According to ωB97M-V/SMD//B3LYP-D4, the aqueous oxidation of the Si-H bond of Si(SiH3)(CH3)(OH)-H (a cluster model of silicon with carbon) by H2O2 (3 further explicit waters, etchant at 1 mol/L, multistep oxidation) (remark: this method missed its lab check; in ωB97M-V/SMD it lies below a neighboring minimum, so is no barrier from that side) has a ΔG‡(TS1) relative to separated reactants (Si–O formation + 2 H transfers, 25 °C) of 90.8 kJ mol⁻¹.
According to r²SCAN-D4/SMD//B3LYP-D4, H<sub>3</sub>O⁺-mediated Si–O bond hydrolysis in Si(OSiH<sub>3</sub>)<sub>3</sub>–OSiH<sub>3</sub> (SiO<sub>2</sub> cluster model) in aqueous solution (3 further explicit waters, etchant at 1 mol/L, associative path) (remark: this method missed its lab check; the vibrations don't confirm a saddle; probably too high, as the hydronium must stay beside the bond) has a G<sub>rel</sub> of the 1st TS (forming Si–O bond, 25 °C, zero at separated reactants) of 98.8 kJ mol⁻¹.
According to ωB97M-V/SMD//B3LYP-D4, the aqueous cleavage of the In-O bond of [In(OH)3-OSi(OH)3]⁻ (a cluster model of a silicate of In) by H3PO4 (3 further explicit waters, etchant at 1 mol/L, a path on which the metal first binds the new group) (remark: this method missed its lab check; no saddle was found, so a constrained structure stands in for it; includes the metal's uptake of water; the metal may hold too few waters; forms with a further bridge, which can be much lower, were left out) has a G<sub>rel</sub> of the 1st TS (forming In–O bond, 25 °C, zero at separated reactants) of -31.5 kJ mol⁻¹.
At the ωB97M-V/SMD//B3LYP-D4 level, Nb–N bond cleavage in NbO(OH)2-NHNbO(OH)2 (a cluster model of an oxidized niobium nitride surface) by HF in aqueous solution (3 extra explicit H2O, [etchant] = 1 M, incoming ligand coordinates to the metal first) (remark: this method missed its lab check; in ωB97M-V/SMD it lies below a neighboring minimum, so is no barrier from that side; the vibrations don't confirm a saddle; includes the metal's uptake of water; the metal may hold too few waters; forms with a further bridge, which can be much lower, were left out) shows a Gibbs free energy difference ΔG at 25 °C of transition state 1 (Nb-F formation accompanied by H transfer) with respect to the sum of the isolated reactants of -43.1 kJ mol⁻¹.
According to LC-ωPBE-D3(BJ)/SMD//B3LYP-D4, the aqueous cleavage of the Ta-O bond of TaO(OH)2-OTaO(OH)2 (a cluster model of Ta2O5) by HO2⁻ (keeping its O-O bond) (3 further explicit waters, etchant at 1 mol/L, a path on which the metal first binds the new group) (remark: this method missed its lab check; in ωB97M-V/SMD it lies below a neighboring minimum, so is no barrier from that side; includes the metal's uptake of water; the metal may hold too few waters; forms with a further bridge, which can be much lower, were left out) has a G<sub>rel</sub> of the 1st TS (forming Ta–O bond, 25 °C, zero at separated reactants) of -89.1 kJ mol⁻¹ and a TS2 free energy referenced to the free reactants (H-transfer step, T = 25 °C) of -114.4 kJ mol⁻¹.
At the LC-ωPBE-D3(BJ)/SMD//B3LYP-D4 level, HCl-mediated Ga–N bond scission in the GaN model cluster Ga(OH)<sub>2</sub>(H<sub>2</sub>O)-NHGa(OH)<sub>2</sub>(H<sub>2</sub>O) in water (3 further explicit waters, etchant at 1 mol/L, its parts already together, a path on which the metal first binds the new group) (remark: this method missed its lab check; no saddle was found, so a constrained structure stands in for it; includes the metal's uptake of water; the metal may hold too few waters; forms with a further bridge, which can be much lower, were left out) shows a G<sub>rel</sub> of the 1st TS (forming Ga–Cl bond, 25 °C, zero at separated reactants) of -20.7 kJ mol⁻¹.
According to r²SCAN-D4/SMD//B3LYP-D4, the aqueous cleavage of the Si-H bond of Si(GeH3)2F-H (a cluster model of SiGe) by F⁻ (3 further explicit waters, etchant at 1 mol/L, associative path) (remark: this method missed its lab check; no saddle was found, so a constrained structure stands in for it) has a G<sub>rel</sub> of the 1st TS (forming Si–F bond, 25 °C, zero at separated reactants) of 31.4 kJ mol⁻¹.
At the ωB97M-V/C-PCM//B3LYP-D4 level, silicon–fluorine bond hydrolysis in SiH<sub>3</sub>-F by liquid water (3 further explicit waters, in pure water, associative path) (remark: this method missed its lab check; no saddle was found, so a constrained structure stands in for it; in ωB97M-V/SMD it lies below a neighboring minimum, so is no barrier from that side) shows a G<sub>rel</sub> of the 1st TS (forming Si–O bond, 25 °C, zero at separated reactants) of 21.6 kJ mol⁻¹.
According to ωB97M-V/C-PCM//B3LYP-D4, HF-induced Si–H bond breaking in the SiGe model cluster SiH<sub>2</sub>(GeH<sub>3</sub>)–H in water (3 further explicit waters, etchant at 1 mol/L, associative path) (remark: this method missed its lab check; in ωB97M-V/SMD it lies below a neighboring minimum, so is no barrier from that side) has a ΔG‡(TS1) relative to separated reactants (Si–F formation + 2 H transfers, 25 °C) of 81.1 kJ mol⁻¹.
According to r²SCAN-D4/SMD//B3LYP-D4, H<sub>2</sub>O<sub>2</sub>-mediated Zr–O bond scission in the ZrO<sub>2</sub> model cluster Zr(OH)<sub>2</sub>F-OZr(OH)<sub>3</sub> in water without cleavage of the etchant's O–O bond (3 further explicit waters, etchant at 1 mol/L, a path on which the metal first binds the new group) (remark: this method missed its lab check; no saddle was found, so a constrained structure stands in for it; includes the metal's uptake of water; the metal may hold too few waters; forms with a further bridge, which can be much lower, were left out) has a G<sub>rel</sub> of the 1st TS (forming Zr–O bond, 25 °C, zero at separated reactants) of -32.3 kJ mol⁻¹.
At the ωB97M-V/SMD//B3LYP-D4 level, the wet-chemical oxidation of the Si-H bond in a SiH(SiH<sub>3</sub>)<sub>2</sub>-H cluster representing silicon by aqueous HO<sub>2</sub>⁻ (1 further explicit water, etchant at 1 mol/L, multistep oxidation) (remark: this method missed its lab check; in ωB97M-V/SMD it lies below a neighboring minimum, so is no barrier from that side; with so few waters the separated reactants lie too high, so the etchant seems too reactive) shows a G<sub>rel</sub> of the 1st TS (forming Si–O bond, 25 °C, zero at separated reactants) of 23.0 kJ mol⁻¹.
At the DLPNO-CCSD(T)/CBS//B3LYP-D4 plus ωB97M-V/SMD solvation level, the B-O bond-breaking reaction in wet etching of borosilicate glass (modeled as a BF<sub>2</sub>-OSi(OH)<sub>3</sub> cluster) by aqueous OH⁻ (3 further explicit waters, etchant at 1 mol/L, associative path) (remark: this method missed its lab check; no saddle was found, so a constrained structure stands in for it) shows a ΔG‡(TS1) relative to separated reactants (B–O formation + 2 H transfers, 25 °C) of -20.5 kJ mol⁻¹ and a Gibbs free energy of TS2 (B–O bond cleavage) relative to the separated reactants at 25 °C of -17.2 kJ mol⁻¹.
At the r²SCAN-D4/SMD//B3LYP-D4 level, the aqueous oxidation of the Si-H bond of Si(OSiH3)3-H (a cluster model of silicon's native oxide) by HOCl (3 further explicit waters, etchant at 1 mol/L, multistep oxidation) (remark: this method missed its lab check; in ωB97M-V/SMD it lies below a neighboring minimum, so is no barrier from that side) shows a Gibbs free energy difference ΔG at 25 °C of transition state 1 (Si-O formation accompanied by H transfer) with respect to the sum of the isolated reactants of 57.0 kJ mol⁻¹.
At the PBE0-D3(BJ)/SMD//B3LYP-D4 level, the aqueous cleavage of the Ge-Ge bond of Ge(GeH3)(OH)2-GeH3 (a cluster model of germanium) by water (helped by ethylenediamine) (3 further explicit waters, etchant at 1 mol/L, associative path) (remark: this method missed its lab check; in ωB97M-V/SMD it lies below a neighboring minimum, so is no barrier from that side) shows a Gibbs free energy difference ΔG at 25 °C of transition state 1 (Ge-O formation accompanied by H transfer) with respect to the sum of the isolated reactants of 48.6 kJ mol⁻¹.
According to ωB97M-V/SMD//B3LYP-D4, Si-Si bond cleavage in Si(SiH<sub>3</sub>)F<sub>2</sub>-SiH<sub>3</sub> (a cluster model of silicon) by H<sub>3</sub>PO<sub>4</sub> in aqueous solution (3 further explicit waters, etchant at 1 mol/L, associative path) (remark: this method missed its lab check; in ωB97M-V/SMD it lies below a neighboring minimum, so is no barrier from that side; the vibrations don't confirm a saddle) has a G<sub>rel</sub> of the 1st TS (forming Si–O bond, 25 °C, zero at separated reactants) of 16.5 kJ mol⁻¹.
At the PBE0-D3(BJ)/SMD//B3LYP-D4 level, Si–O bond cleavage in the silicon cluster model SiH(SiH<sub>3</sub>)<sub>2</sub>-OH by HF in aqueous solution (3 further explicit waters, etchant at 1 mol/L, associative path) (remark: this method missed its lab check; in ωB97M-V/SMD it lies below a neighboring minimum, so is no barrier from that side) shows a ΔG‡(TS1) relative to separated reactants (Si–F formation + 2 H transfers, 25 °C) of 58.1 kJ mol⁻¹ and a relative Gibbs energy of TS2 at 25 °C (Si-O cleavage and 2 H transfers, separated reactants set to zero) of 58.7 kJ mol⁻¹.
At the ωB97M-V/C-PCM//B3LYP-D4 level, the aqueous cleavage of the Si-O bond of Si(OSiH3)2(CH3)-OSiH3 (a cluster model of a low-k organosilicate) by water (helped by H2SO4) (3 further explicit waters, etchant at 1 mol/L, its parts already together, associative path) (remark: this method missed its lab check; in ωB97M-V/SMD it lies below a neighboring minimum, so is no barrier from that side) shows a ΔG‡(TS1) relative to separated reactants (Si–O formation + 2 H transfers, 25 °C) of 83.4 kJ mol⁻¹.
According to ωB97M-V/C-PCM//B3LYP-D4, the Ge-H cleavage reaction between the HF<sub>2</sub>⁻ anion and SiGe in aqueous media (cluster model: Ge(SiH<sub>3</sub>)F<sub>2</sub>-H) (3 further explicit waters, etchant at 1 mol/L, associative path) (remark: this method missed its lab check; no saddle was found, so a constrained structure stands in for it) has a G<sub>rel</sub> of the 1st TS (forming Ge–F bond, 25 °C, zero at separated reactants) of 11.4 kJ mol⁻¹.
At the ωB97M-V/SMD//B3LYP-D4 level, the aqueous cleavage of the Sb-O bond of Sb(OH)2-OSb(OH)2 (a cluster model of the native oxide of a III-V compound of Sb) by HF with H3O⁺ (3 further explicit waters, etchant at 1 mol/L, its parts already together, associative path) (remark: this method missed its lab check; no saddle was found, so a constrained structure stands in for it) shows a Gibbs free energy difference ΔG at 25 °C of transition state 1 (Sb-F formation accompanied by H transfer) with respect to the sum of the isolated reactants of 18.2 kJ mol⁻¹ and a G<sub>rel</sub> of the 3rd TS (Sb-O bond-breaking step, T = 25 °C, zero at isolated reactants) of -5.7 kJ mol⁻¹.
According to DLPNO-CCSD(T)/CBS//B3LYP-D4 plus ωB97M-V/SMD solvation, aqueous-phase Si–Cl bond breaking by F⁻ attack on a SiH(SiH<sub>3</sub>)<sub>2</sub>–Cl cluster representing silicon after halogen etching (3 further explicit waters, etchant at 1 mol/L, associative path) (remark: this method missed its lab check; no saddle was found, so a constrained structure stands in for it; in ωB97M-V/SMD it lies below a neighboring minimum, so is no barrier from that side) has a G<sub>rel</sub> of the 1st TS (forming Si–F bond, 25 °C, zero at separated reactants) of 33.8 kJ mol⁻¹.
According to LC-ωPBE-D3(BJ)/SMD//B3LYP-D4, the aqueous cleavage of the Si-H bond of Si(OSiH3)(SiH3)2-H (a cluster model of silicon's native oxide) by F⁻ (3 further explicit waters, etchant at 1 mol/L, associative path) (remark: this method missed its lab check; no saddle was found, so a constrained structure stands in for it) has a G<sub>rel</sub> of the 1st TS (forming Si–F bond, 25 °C, zero at separated reactants) of 50.9 kJ mol⁻¹.
According to ωB97M-V/SMD//B3LYP-D4, Si(OSiH<sub>3</sub>)(GeH<sub>3</sub>)<sub>2</sub>-GeH<sub>3</sub> + OH⁻(aq) (Si–Ge cleavage, cluster model of SiGe under native oxide) (3 further explicit waters, etchant at 1 mol/L, associative path) (remark: this method missed its lab check; in ωB97M-V/SMD it lies below a neighboring minimum, so is no barrier from that side) has a Gibbs free energy difference ΔG at 25 °C of transition state 1 (Si-O formation accompanied by H transfer) with respect to the sum of the isolated reactants of 33.3 kJ mol⁻¹.
At the PBE0-D3(BJ)/SMD//B3LYP-D4 level, the aqueous SiH<sub>2</sub>F-GeH<sub>3</sub> + HF<sub>2</sub>⁻ reaction (Si–Ge cleavage, SiGe cluster model) (3 further explicit waters, etchant at 1 mol/L, associative path) (remark: this method missed its lab check; no saddle was found, so a constrained structure stands in for it) shows a G<sub>rel</sub> of the 1st TS (forming Si–F bond, 25 °C, zero at separated reactants) of 33.4 kJ mol⁻¹.
At the ωB97M-V/C-PCM//B3LYP-D4 level, Ge–O bond cleavage in GeH<sub>3</sub>-OH by F⁻ in aqueous solution (3 further explicit waters, etchant at 1 mol/L, associative path) (remark: this method missed its lab check; no saddle was found, so a constrained structure stands in for it) shows a G<sub>rel</sub> of the 1st TS (forming Ge–F bond, 25 °C, zero at separated reactants) of 44.7 kJ mol⁻¹ and a Gibbs free energy ΔG at 25 °C of the second transition state, in which the Ge–O bond breaks and H is transferred, referenced to infinitely separated reactants of 87.4 kJ mol⁻¹.
At the LC-ωPBE-D3(BJ)/SMD//B3LYP-D4 level, the aqueous cleavage of the Ge-O bond of Ge(OH)3-OSi(OH)3 (a cluster model of SiGe's oxide) by acid hydrolysis with H3O⁺ (3 further explicit waters, etchant at 1 mol/L, associative path) (remark: this method missed its lab check; in ωB97M-V/SMD it lies below a neighboring minimum, so is no barrier from that side; probably too high, as the hydronium must stay beside the bond) shows a G<sub>rel</sub> of the 1st TS (forming Ge–O bond, 25 °C, zero at separated reactants) of 49.2 kJ mol⁻¹, a TS2 free energy referenced to the free reactants (H-transfer step, T = 25 °C) of 66.8 kJ mol⁻¹ and a free energy of the third transition state (Ge-O bond breaking with hydrogen transfer) with respect to the isolated reactants at 25 °C of 70.1 kJ mol⁻¹.
At the PBE0-D3(BJ)/SMD//B3LYP-D4 level, the Si-H cleavage reaction between the HF<sub>2</sub>⁻ anion and SiGe in aqueous media (cluster model: Si(GeH<sub>3</sub>)<sub>2</sub>F-H) (3 further explicit waters, etchant at 1 mol/L, associative path) (remark: this method missed its lab check; no saddle was found, so a constrained structure stands in for it) shows a Gibbs free energy difference ΔG at 25 °C of transition state 1 (Si-F formation accompanied by H transfer) with respect to the sum of the isolated reactants of 30.4 kJ mol⁻¹.
According to PBE0-D3(BJ)/SMD//B3LYP-D4, the Ga(OH)<sub>2</sub>(H<sub>2</sub>O)-PH<sub>2</sub> + Cl<sub>2</sub> reaction in water (Ga–P bond oxidation, cluster model of GaP) (3 further explicit waters, etchant at 1 mol/L, multistep oxidation) (remark: this method missed its lab check; no saddle was found, so a constrained structure stands in for it; includes the metal's uptake of water; the metal may hold too few waters) has a Gibbs energy of the first transition state relative to the separated reactants (P-Cl forms and Cl-Cl breaks, 25 °C) of 2.3 kJ/mol and a relative free energy of TS2 at 25 °C (P-Cl bond formation, separated reactants taken as zero) of -206.9 kJ mol⁻¹.
At the PBE0-D3(BJ)/SMD//B3LYP-D4 level, the cleavage of the Ge–Si bond by aqueous F⁻ in the GeH<sub>2</sub>(OH)-SiH<sub>3</sub> cluster model of SiGe (3 further explicit waters, etchant at 1 mol/L, associative path) (remark: this method missed its lab check; no saddle was found, so a constrained structure stands in for it) shows a G<sub>rel</sub> of the 1st TS (forming Ge–F bond, 25 °C, zero at separated reactants) of 65.9 kJ mol⁻¹ and a Gibbs free energy of TS2 (Ge–Si bond cleavage) relative to the separated reactants at 25 °C of 136.5 kJ mol⁻¹.
According to r²SCAN-D4/SMD//B3LYP-D4, the NH<sub>3</sub>-aided reaction of SiF<sub>3</sub>-NHSiH<sub>3</sub> (SiN cluster model) with liquid water to break the Si-N bond (3 further explicit waters, etchant at 1 mol/L, associative path) (remark: this method missed its lab check; no saddle was found, so a constrained structure stands in for it) has a G<sub>rel</sub> of the 1st TS (forming Si–O bond, 25 °C, zero at separated reactants) of 24.4 kJ mol⁻¹.
According to ωB97M-V/C-PCM//B3LYP-D4, the aqueous cleavage of the Ge-O bond of Ge(OH)3-OGe(OH)3 (a cluster model of GeO2) by H2O2 (keeping its O-O bond) (3 further explicit waters, etchant at 1 mol/L, associative path) (remark: this method missed its lab check; in ωB97M-V/SMD it lies below a neighboring minimum, so is no barrier from that side) has a Gibbs free energy difference ΔG at 25 °C of transition state 1 (Ge-O formation accompanied by H transfer) with respect to the sum of the isolated reactants of 38.8 kJ mol⁻¹ and a TS2 free energy referenced to the free reactants (H-transfer step, T = 25 °C) of 43.9 kJ mol⁻¹.
According to r²SCAN-D4/SMD//B3LYP-D4, the breaking of the Ge-O bond in a cluster model of SiGe oxide, GeF<sub>3</sub>-OSiH<sub>3</sub>, on reaction with HF in the aqueous phase (3 further explicit waters, etchant at 1 mol/L, associative path) (remark: this method missed its lab check; no saddle was found, so a constrained structure stands in for it; in ωB97M-V/SMD it lies below a neighboring minimum, so is no barrier from that side) has a G<sub>rel</sub> of the 1st TS (forming Ge–O bond, 25 °C, zero at separated reactants) of 29.2 kJ mol⁻¹.
According to PBE0-D3(BJ)/SMD//B3LYP-D4, the aqueous cleavage of the Si-O bond of Si(CH2NH2)(OH)2-OSiH3 (a cluster model of a low-k film or a silane's monolayer) by acid hydrolysis with H3O⁺ (3 further explicit waters, etchant at 1 mol/L, associative path) (remark: this method missed its lab check; in ωB97M-V/SMD it lies below a neighboring minimum, so is no barrier from that side) has a ΔG‡(TS1) relative to separated reactants (Si–O formation + 2 H transfers, 25 °C) of -1.8 kJ mol⁻¹ and a Gibbs free energy ΔG at 25 °C of the second transition state, in which the Si–O bond breaks and H is transferred, referenced to infinitely separated reactants of 4.3 kJ mol⁻¹.